DFT results

compound  space group  system  functional  remark  E_f [eV]
cubic PtHg4  Im-3m  V_{Hg}^{0}, 25-site supercell, μ_Hg at the Hg-rich limit  PBE  -  0.9
monoclinic In2GeSiO7  Cm  V_{In}^{0}, 33 atoms per supercell, pure elements as reference  RPBE  doubtful: it includes the strain energy of another functional's geometry  8.6
Si2GeN4  Imma  neutral Si vacancy (6-fold site), 28-atom cell, from the pure elements  PBE+D3(BJ)  doubtful: it includes the strain energy of another functional's geometry  8.8
trigonal Cs3As5O9  P31m  V_{O}^{0} (2-fold site), 34 atoms per supercell, pure elements as reference  SevenNet-l3i5+D3(BJ) (machine-learned potential)  -  3.3
α-SnO  P4/nmm  neutral O vacancy, under -0.75% of biaxial strain in the (001) plane, 32-atom cell, O-rich  SevenNet-l3i5 (machine-learned potential)  doubtful: it includes the strain energy of another functional's geometry  3.5
Li2PbIn  P4/mmm  neutral Pb vacancy, 32-atom cell, from the pure elements  PET-OMAD-S (machine-learned potential)  -  0.8
WN  P63/mmc  neutral W vacancy (site 1 of 2), 32-atom cell, N-rich  PET-OMAD-S (machine-learned potential)  -  -1.8
KBr  Pm-3m  neutral H interstitial, 32-atom cell, K-rich  LDA  doubtful: it includes the strain energy of another functional's geometry  2.0
trigonal MgZn2S2Se  P3m1  V_{Mg}^{0}, 24 atoms per supercell, pure elements as reference  PBE  doubtful: it includes the strain energy of another functional's geometry  5.0
hexagonal LiYGa4  P-6m2  V_{Li}^{0}, 36 atoms per supercell, pure elements as reference  LDA  doubtful: it includes the strain energy of another functional's geometry  1.2
trigonal Ge2As2Te5  P-3m1  F_{i}^{0}, 36 atoms per supercell, pure elements as reference  rev-vdW-DF2  -  -1.8
trigonal Mg3CdZn2Se6  P3m1  V_{Mg}^{0} (site 2 of 3), 36 atoms per supercell, pure elements as reference  r2SCAN  -  5.4
trigonal WMoSSe3  P3m1  Mo_{i}^{0}, 24 atoms per supercell, pure elements as reference  PET-OMat-S (machine-learned potential)  doubtful: it includes the strain energy of another functional's geometry  2.3
rhombohedral NbWS4  R3m  S_{W}^{0}, 24 atoms per supercell, pure elements as reference  SevenNet-0 (machine-learned potential)  doubtful: it includes the strain energy of another functional's geometry  4.9
beta-TiCl3  P63/mcm  neutral Ti interstitial, 24-atom cell, Ti-rich  r²SCAN+rVV10  doubtful: it includes the strain energy of another functional's geometry  -0.5
MnP-type platinum silicide  -  V_{Pt}^{0}, 32-atom supercell at -2% equibiaxial strain parallel to (001), Pt-rich growth conditions  r2SCAN  -  1.3
InAs  P3m1  neutral As vacancy, under +2% of biaxial strain in the (0001) plane, 36-atom cell, In-rich  PBEsol  doubtful  2.0
In2GaSb3  P3m1  neutral In vacancy (site 1 of 2), 24-atom cell, from the pure elements  r2SCAN  -  2.7
hexagonal WMo2C3  P-6m2  N_{i}^{0}, 24 atoms per supercell, pure elements as reference  optB88-vdW  doubtful: it includes the strain energy of another functional's geometry  3.9
rhombohedral silver chromium diselenide  R3m  Ag_{Cr}^{0}, +1% biaxial (0001) strain, 28-atom supercell, elemental reference states  MACE-MPA-0 (machine-learned potential)  -  1.6
hexagonal ordered In0.5Ga0.5S  P-6m2  V_{In}^{0}, 32 atoms per supercell, pure elements as reference  MACE-MPA-0+D3(BJ) (machine-learned potential)  -  2.8
trigonal InGa2As3  P3m1  V_{Ga}^{0} (site 1 of 2), 24 atoms per supercell, pure elements as reference  PBE  -  3.1
WSiC2  P3m1  neutral C vacancy (next to 4 Si), under -0.5% of biaxial strain in the (0001) plane (on the ordered crystal's own axes), 32-atom cell, from the pure elements  PW91  doubtful: it includes the strain energy of another functional's geometry  2.3
2H-silicon carbide  -  V_{Si}^{0}, 48-site supercell, μ_C at the C-rich limit  PBE  -  7.3